{"compound": "ZnHfN2", "space_group": "I-42d", "method": "MVS", "computed band gap [eV]": 2.7}
{"compound": "K3TaS2Se2", "space_group": "Fmm2", "system": "on the lattice of Rb3TaS2Se2", "method": "MN12-SX", "computed band gap [eV]": 2.9}
{"compound": "CaCdSe2", "space_group": "R-3m", "method": "HSE06", "computed band gap [eV]": 2.5}
{"compound": "Ga3AlPSb3", "space_group": "Cm", "system": "-1% biaxial strain in the (010) plane", "method": "PBEsol", "remark": "doubtful: the gap is so narrow that the bands may be crossed or inverted", "computed band gap [eV]": 0.0}
{"compound": "CsRbSe", "space_group": "F-43m", "method": "HSE06", "computed band gap [eV]": 2.6}
{"compound": "SrPb2S3", "space_group": "P-3m1", "method": "HSE06", "computed band gap [eV]": 1.8}
{"compound": "CaAl2Te4", "space_group": "I422", "method": "HSE06", "computed band gap [eV]": 2.1}
{"compound": "ordered InP0.2Sb0.8", "space_group": "I-4", "method": "B3PW91", "computed band gap [eV]": 0.6}
{"compound": "ordered Hg0.5Zn0.5S", "space_group": "Pmc21", "method": "HSE06", "computed band gap [eV]": 1.6}
{"compound": "Ti5VAl2C4", "space_group": "P-3m1", "method": "HSE06", "computed band gap [eV]": 0.0}
{"compound": "Ba6ZrO8", "space_group": "Fm-3m", "method": "LDA", "computed band gap [eV]": 2.5}
{"compound": "ordered GaP0.2As0.8", "space_group": "I-4m2", "method": "HSE06", "computed band gap [eV]": 1.5, "measured": "GaP0.2As0.8 (alloy, F-43m): band gap 1.65 eV (300 K, direct, electroreflectance)"}